* substitutional C on the Si site near the SiO2/4H-SiC(11-20) interface, 0.9 Å deep in the 4H-SiC, measured from interface 1: r2SCAN meta-GGA (remark: one site in one model; shallow levels aren't counted) stable charge state at the VBM of 4H-SiC 0.00 e, most stable charge state when EF lies at the CBM of 4H-SiC -1 e
* gaseous SbMe(NHtBu), name: (tert-butylamido)(methyl)antimony: ωB97M-V//ωB97X-D3(BJ) (remark: not checked against measurements) EA_adiab 0.92 eV
* zinc-blende AlAs (space group No. 216), vacancy-assisted diffusion of substitutional In on Al sites, path: the lowest for long-range travel, charge -3: HSE06 hybrid DFT (remark: a rival form or path lies close; not checked against measurements) migration volume (positive if pressure raises the barrier) -3.0 Å³, strain derivative of the migration barrier for biaxial strain in the (001) plane (tensile positive), minimum over orientations -45 meV/%, strain derivative of the migration barrier for biaxial strain in the (001) plane (tensile positive), maximum over orientations 107 meV/%, minimum strain derivative of the migration barrier over orientations, uniaxial stress along [110] (tensile strain positive) -23 meV/%, largest (most positive) strain coefficient of the migration energy among orientations, under uniaxial tension along [110] 72 meV/%
* additional N atom in a-Ru37Ta37N26, averaged over cells, excluding ZPE: r2SCAN meta-GGA (remark: not checked against measurements; exchange with the host's own atoms wasn't searched, and may be easier; for H in metallic glasses such barriers are mostly above the measured ones; a learned potential made the glass) permeability activation energy EΦ per atom referenced to N2(g) 0.92 eV, activation energy for diffusion 2.19 eV
* AuAl2 (space group Fm-3m), Ag migration by the vacancy mechanism, on Al's site, paired with a vacancy of Al: RPBE on r2SCAN geometries (remark: not checked against measurements; activation energies built on it missed their lab check) migration barrier in all three dimensions 0.87 eV, highest transition-state energy among the impurity hops, referenced to the ground-state impurity–vacancy complex 0.66 eV
* In-Ga-Zn oxide (amorphous, 1:3:6 metal atomic ratio), O atom (bonded to 1 In, 1 Ga and 1 Zn at 1.82 to 2.08 Å), melt-quench model no. 7, without defects: LAK on r2SCAN geometries (remark: such values missed their lab check; a learned potential made the glass) ¹⁷O quadrupolar coupling constant C_Q 4.60 MHz
* Rh(EtCp)(cod) adsorbed on Rh(111) precovered with 5.7 CO per nm², 1.57 nm² cell, cod: 1,5-cyclooctadiene: r2SCAN+rVV10//rev-vdW-DF2 (remark: the same calculation in rev-vdW-DF2 missed its lab check on clean surfaces; the slab's lower magnetic state isn't used) E_ads (negative if bound) -3.12 eV, change in adsorption energy relative to the clean surface (positive = weaker binding) -1.16 eV
* monoclinic HfO2 (space group No. 14), (F_{O} + Mg_{Hf}) complex, charge 0, spin 1/2, on the O site with 3 Hf at a mean 2.08 Å, about C1 symmetry, nucleus: O with 1 Mg at 2.17 Å and 2 Hf at 2.17 to 2.23 Å, with the most spin: HSE06 hybrid DFT (remark: this charge is never the stable one) smallest-magnitude principal value of the ¹⁷O hyperfine tensor 82.0 MHz, oxygen-17 hyperfine interaction tensor eigenvalue with the middle absolute value 82.6 MHz, ¹⁷O HFC principal value Aii (greatest in magnitude) -297 MHz, core contribution to the ¹⁷O Fermi contact term 107 MHz
* Hf0.5Zr0.5O2 in the polar orthorhombic Pca2_1 phase, (101) layer under equibiaxial strain of +2%, one Hf16Zr16O64 special quasi-random cell, domain-wall-free polarization reversal through the tetragonal phase: r2SCAN+rVV10 (remark: this method missed its lab check; the tetragonal structure is distorted; real films switch at far lower fields) intrinsic coercive field from the maximum slope of the switching path, forward 10.7 MV/cm, backward-switching intrinsic Ec, from the steepest gradient of the energy–polarization path 10.4 MV/cm
* Si0.5Ge0.5(100)-(2×1), with one H on each dimer atom, etch step H2O2(g) → H2O (near the surface, with no covalent bond to it) + O (on a further Ge and its neighbour Si), with the surface's Ge-Si parted (the first reaction of H2O2 near the Si-Si back bond of (*GeH)(*Si)2SiH), near the site: one Si that starts bonded to Si at 2.35, Ge at 2.38, Ge at 2.40 and Ge at 2.41 Å, 1.22 nm² cell: r2SCAN+rVV10 (remark: one random arrangement of the alloy) ZPE correction to the reactant adsorption energy 0.03 eV, zero-point term in the energy of reaction, referenced to the separated reactants -0.01 eV
* amorphous Ga-Zn oxide (Ga:Zn = 5:1), O atom (bonded to 1 Ga and 2 Zn; 2.79 Å from the defect) at an O vacancy holding one H (charge -1; as H on metal; the missing O was bonded to 3 Ga; nearest metals Ga at 1.6 Å, Ga at 2.1 Å, Ga at 2.2 Å, Zn at 3.2 Å and Ga at 3.6 Å): r2SCAN meta-GGA (remark: not checked against measurements; a learned potential made the glass; metals trap two of the electrons; without the cell's charged background, about 0.2 eV higher per unit of positive charge; with the core hole its sign may differ) initial-state O 1s core-level shift (CLS) from the mean O binding energy in the defect-free film -0.54 eV, initial-state contribution to the O 1s binding energy shift, referenced to the same atom with no defect present -0.09 eV
* reaction Al(Me-amd)I* → Al(Me-amd)* + I* on Al-terminated Ni2Al3(10-11), Me-amd: N,N'-dimethylacetamidinate: RPBE//rev-vdW-DF2 ETS − EIS, with the adsorbed reactant as initial state 0.50 eV
* α-cristobalite SiO2(101) with 4.9 single silanols per nm², after adding 4.9 HCl per nm², one impact of a neutral 25 eV Ar atom, incident along the normal, aimed at a point 0.1 Å from the highest Si atom, on a line that passes 1.42 Å from Cl 2.3 Å above the top and 0.07 Å from H 0.8 Å above the top, slab at 0 K, depths below the host's highest atom, negative above it: r2SCAN molecular dynamics (remark: the total energy wasn't well conserved; one trajectory, not a mean) kinetic energy of the target slab 1.2 fs into the simulation 0.00 eV, kinetic energy of the target slab 7.1 fs into the simulation 0.00 eV, kinetic energy of the target slab 13 fs into the simulation 0.01 eV, kinetic energy of the target slab 19 fs into the simulation 0.29 eV, kinetic energy of the target slab 24 fs into the simulation 1.87 eV, kinetic energy of the target slab 26.7 fs into the simulation 3.48 eV
* indium gallium oxide (amorphous, 2 In per 1 Ga), O atom (neighbours Ga at 1.85 Å (which has 4 O), In at 2.22 Å (6 O), In at 2.33 Å (6 O), In at 2.38 Å (6 O)), melt-quench model no. 7, without defects, 1 eV smearing, energy calibration from the experimental ZnO peak position: r2SCAN with half a core hole (remark: such values missed their lab check; a learned potential made the glass) O K-edge absorption threshold (taken at a cross-section of 0.25 Mb) 531.88 eV, normalized first moment of the O K-edge XAS spectrum over 528–548 eV 538.26 eV, O K-edge NEXAFS peak position (1st of 2) 534.2 eV, O K-edge NEXAFS peak energy (2nd peak out of 2) 537.0 eV
* F-terminated Si(100)-(2×1), one F per dimer atom, etch step F(g) → F (on its neighbour Si), with the surface's Si-Si parted (the first reaction of F• near the C-Si back bond of (*Si)CF3; once the site has reacted with 2 F2; C in place of the reacting Si atom), simulation cell with a 1.18 nm² cross-section parallel to the surface: RPBE//r2SCAN+rVV10 (remark: not checked against measurements) energy of the product relative to the separated reactants -3.11 eV
* V_Si defect in the near-interface region of SiO2-on-Si0.75Ge0.25(110) with Si0.75Ge0.25 pseudomorphically strained to Si, Si0.75Ge0.25 side of interface 1, d = 8.7 Å, NN = 3 Ge + 1 Si: TASK (remark: one site in one model; the same calculation in HSE06 missed its lab check) 0/-1 trap level above the Si0.75Ge0.25 valence band edge 0.44 eV, -1/-2 trap level above the Si0.75Ge0.25 valence band edge 0.76 eV
* amorphous InGaZnO4 with 6.9 OH per nm², O atom (in C6H17HfN2O; bonded to H and Hf) of the adsorbed product of the step O-Hf(NEtMe)3* + H2O → O-Hf(NEtMe)2(OH)* + HNEtMe (earlier: Hf(NEtMe)4 binds at O-H and loses NEtMe as HNEtMe), coverage 0.86 per nm²: HSE06 ΔSCF on r2SCAN+rVV10 geometries (remark: not checked against measurements; one small patch, and a learned potential made the glass; the surface is metastable, as it has a lower form; the product may have lower forms) O 1s BE shift from O with 2 bonded H neighbors in H2O vapor -4.03 eV
* In-Ga-Zn oxide (amorphous, 2:3:1 metal atomic ratio), O atom (bonded to 2 Ga and 1 Zn; to 2 Ga without the defect; 2.88 Å from the defect) at an O vacancy holding one H (charge -1; as H on metal; the missing O was bonded to 1 In, 2 Ga and 1 Zn; nearest metals Ga at 1.6 Å, Ga at 1.8 Å, Zn at 2.5 Å, In at 2.8 Å and Ga at 3.3 Å): LAK on r2SCAN geometries (remark: such values missed their lab check; a learned potential made the glass; metals trap two of the electrons, and in HSE06 such forms are almost never as stable as charge +1) ¹⁷O quadrupolar coupling constant C_Q -2.57 MHz
* initially adsorbate-free Cu(111) slab with S added at an areal density of 1.5 nm⁻², recoil ejection of S from the surface, 0.66 nm² slab at 0 K, outermost S launched along the outward normal, 3 bonds to substrate Cu: r2SCAN molecular dynamics (remark: this method missed its lab check on differences between elements' cohesive energies) threshold energy for recoil ejection 4.87 eV, threshold recoil energy / frozen-atom removal energy 1.06
* clean GaN(10-10), reaction MeOH → OMe* + H* (dissociative adsorption), cell cross-section 0.99 nm² parallel to the surface: r2SCAN+rVV10 (remark: this method missed its lab check on barriers; no saddle was found; the barrier from the intact adsorbed state is unknown) reaction barrier referenced to the starting point of the path 0.00 eV
* O vacancy in the near-interface region of amorphous SiO2 on a single MoS2 layer, layer: amorphous SiO2, distance from interface 2: 7.3 Å, bonded atoms: 2 Si: HSE06+D3(BJ) (remark: one site in one model; shallow levels aren't counted) lowest-energy charge state when the Fermi level lies at the monolayer MoS2 valence-band edge 2 e, net charge of the most stable defect state when the Fermi level is aligned with the CBM of the MoS2 monolayer 0.00 e
* the aqueous equilibrium [Fe(CN)2(H2O)4]⁺ + CN⁻ ⇌ [Fe(CN)3(H2O)3] + H2O, ligand, in any protonation state: cyanide: r2SCAN-D4/SMD//B3LYP-D4 with 12 explicit outer waters (remark: the same calculation in ωB97M-V/SMD missed its lab check; the method's mean absolute error on like measurements is 2.9 log units) log K for binding at 25 °C 12.5
* splitting of surface-bound SiF3CH3 into surface-bound SiF2CH3 and one fluorine adatom on the nickel/silicon-terminated (010) face of NiSi (b the shortest axis, c the longest): RPBE//rev-vdW-DF2 ETS − E(gas-phase reactant) 1.26 eV
* the 180° domain wall on (100) in polar orthorhombic (Pca21) Zr0.75Hf0.25O2, with the tetragonal pattern reversed and the polar layers in register, cations ordered with one Hf in each 12-atom cell: r2SCAN meta-GGA (remark: not checked against measurements; the functionals may have ended in unlike forms of the wall; a lower form on the path isn't counted) EDW 264.7 mJ/m²
* indium gallium oxide (amorphous, 1 In per 1 Ga), O atom (bonded to 3 In; 3.27 Å from the defect) at an O vacancy (charge 0; the missing O was bonded to 3 In and 1 Ga; nearest metals Ga at 1.6 Å, In at 2.1 Å, In at 2.6 Å, In at 2.6 Å and Ga at 3.6 Å): r2SCAN meta-GGA (remark: not checked against measurements; a learned potential made the glass; with the core hole its sign may differ) initial-state O 1s core-level shift (CLS) from the mean O binding energy in the defect-free film -0.90 eV, initial-state contribution to the O 1s binding energy shift, referenced to the same atom with no defect present -0.14 eV
* Ni(111) surface reaction step Al(CH3)2(s) + NiCl2(s) → Al(CH3)2Cl(s) + NiCl(s), with (s) denoting an adsorbed surface species: RPBE//rev-vdW-DF2 (remark: only an estimate, as no saddle converged) activation barrier from reactants adsorbed at infinite separation 0.51 eV
* the reaction AlH(Me-amd)* → Al(Me-amd)* + H* on Al/Ru-terminated RuAl(110), Me-amd: N,N'-dimethylacetamidinate: rev-vdW-DF2 (remark: this method puts whole depositions too far uphill) ΔE of reaction with adsorbates at infinite separation 0.15 eV
* 4H-SiC (space group P63mc), interstitial Pt, 4H polytype, neutral: r2SCAN meta-GGA Pt-C bond length (2 nearest C atoms) 2.00 Å, Pt–C stretching force constant for the 2 nearest C neighbors 19.7 eV/Å², d(Pt–Si) to the closest Si atom 2.12 Å, spring constant for stretching between platinum and the closest silicon atom 23.6 eV/Å², Pt–C distance (3rd nearest C atom) 2.22 Å, spring constant for stretching between platinum and the 3rd closest carbon atom 7.7 eV/Å²
* orthorhombic NiAl3 (space group No. 62), D0_11 (Fe3C-type), axes ordered c < a < b, relaxed shear in the (010)[001] system: r2SCAN meta-GGA lowest Γ-point optical mode frequency at a shear strain of 14% (imaginary frequencies given as negative) 2.42 THz
* clean m-ZrO2(-111), Ti atom (bonded to 4 Cl, and to O of the surface) of intact adsorbed TiCl4, 0.75 nm⁻² coverage: r2SCAN ΔSCF on r2SCAN+rVV10 geometries (remark: its lab check passed, but had no case like this; its calibration, in a metal, may not carry over; less sure, as electrons probably drifted into a level that the hole pulls down; less sure for a transition metal in a compound) Ti 2p3/2 core-level binding energy (CLBE, from the surface's pre-adsorption vacuum level, aligned to one measured peak) 463.20 eV
* Ca on Mo's site in free-standing monolayer 2H-MoS2: r2SCAN+rVV10 + SOC (remark: such values missed their lab check) trap level Et − Ev (0/+1) -0.15 eV, donor ionization energy (0/+1) 1.88 eV, CTL (+1/0) w.r.t. vacuum -6.28 eV, acceptor ionization energy (−1/0) 0.82 eV, trap depth Ec − Et (−1/0) 0.91 eV, CTL (0/-1) w.r.t. vacuum -5.30 eV
* SiHCl3(a) → SiHCl2(a) + Cl(a) on Si-terminated Mo3Si(110) predosed to a coverage of 7.4 Br atoms/nm², 1.35 nm² of surface per periodic cell: optB88-vdW//rev-vdW-DF2 (remark: not checked against measurements; an adsorbed state may be short-lived) ΔE of reaction with adsorbates at infinite separation 1.89 eV